{"compound": "Co₂PdNi₃", "space_group": "P2/m, no. 10", "method": "r2SCAN meta-GGA", "calculated energy gap [eV]": 0.00}
{"compound": "B2S2O9", "space_group": "C2", "system": "+1% biaxial strain in the (001) plane", "method": "r²SCANh", "calculated energy gap [eV]": 8.88}
{"compound": "ordered Ta₁.₅Nb₀.₅WRu", "space_group": "Pmm2, no. 25", "method": "HSE12s", "calculated energy gap [eV]": 0.00}
{"compound": "Ca2Ga2O5", "space_group": "Ima2", "system": "-1.2% uniaxial strain along [010]", "method": "WC", "calculated energy gap [eV]": 2.36}
{"compound": "Mg₆SnSiNF", "space_group": "F-43m, no. 216", "system": "-1.6% uniaxial strain along [111]", "method": "HSE06 hybrid DFT", "calculated energy gap [eV]": 0.00}
{"compound": "HfMn₂As₂", "space_group": "I4/mmm, no. 139", "method": "HSE06 hybrid DFT", "calculated energy gap [eV]": 0.00}
{"compound": "wurtzite SiGe", "space_group": "P63mc", "method": "DFT-LDA", "calculated energy gap [eV]": 0.32, "lab value": "Si0.5Ge0.5 (alloy, amorphous): optical gap 1.45 eV (film, hydrogenated a-Si,Ge:H, about 50 at.% Ge, glow discharge, Tauc plot)"}
{"compound": "ordered Mg₀.₇₅Hg₀.₂₅S₀.₅Se₀.₅", "space_group": "R3m, no. 160", "system": "on the lattice of Cd3HgS2Se2", "method": "HSE06 hybrid DFT", "calculated energy gap [eV]": 1.92}
{"compound": "HgPb2SnTe4", "space_group": "P2/m", "method": "optB88-vdW", "calculated energy gap [eV]": 0.00}
{"compound": "orthorhombic MoF₆", "method": "GW (G0W0 from r²SCAN)", "calculated energy gap [eV]": 7.61}
{"compound": "InSnSe", "space_group": "R-3m", "system": "on the lattice of InSnTe", "method": "HSE06+D3(BJ)", "calculated energy gap [eV]": 0.00}
{"compound": "PdPtSi₂", "space_group": "P4mm, no. 99", "system": "+1% uniaxial strain along [100], other dimensions held", "method": "HSE03", "calculated energy gap [eV]": 0.00}